r2SCAN on PBEsol geometries predicts that a-TaC (melt-and-quench method) (remark: some light atoms bonded to each other; a learned potential made the glass) has a density of states at the Fermi level of 0.32 states/(eV atom) and an energy above the Fm-3m crystal of 0.604 eV/atom.
RPBE on rescaled r2SCAN geometries predicts that a free-standing 0.64 nm diameter [100] nanowire of elemental rhodium (Fm-3m) (9 atoms in one repeat length) (remark: functionals differ widely on its moments) has a density of states at the Fermi level of 2.64 states/(eV atom).
GGA-PBEsol gives randomly placed Mo atoms on Si sites in trimolybdenum silicide (Pm-3n) (12.0 defects per 100 lattice sites, i.e. 48% of the Si sublattice) a density of states at the Fermi level of 0.64 states/(eV atom).
r2SCAN on PBEsol geometries predicts that randomly placed Cu atoms on Al sites in rhodium aluminide (Pm-3m) (11.8 defects per 100 lattice sites, i.e. 24% of the Al sublattice) has a density of states at the Fermi level of 0.32 states/(eV atom).
r²SCAN predicts that a free-standing 0.55 nm diameter [001] nanowire of titanium monosilicide (Pnma) (Ti4Si4 per period, 8 atoms in total) (remark: magnetic here, unlike the bulk, perhaps spuriously) has a density of states at the Fermi level of 0.701 states/(eV atom).
GGA-PBEsol predicts that randomly placed Co vacancies in cobalt monoaluminide (Pm-3m) (6.1 defects per 100 lattice sites, i.e. 12% of the Co sublattice) has a density of states at the Fermi level of 0.36 states/(eV atom).
GGA-PBEsol gives randomly placed Al atoms on Ta sites in Ta (Im-3m) (12.0 per 100 lattice sites) a density of states at the Fermi level of 1.0 states/(eV atom).
PBEsol + non-self-consistent spin-orbit coupling on rescaled r2SCAN geometries gives a free-standing 1.36 nm thick (110) film of MoSi2 (I4/mmm) (6 atomic layers) a density of states at the Fermi level of 0.319 states/(eV atom).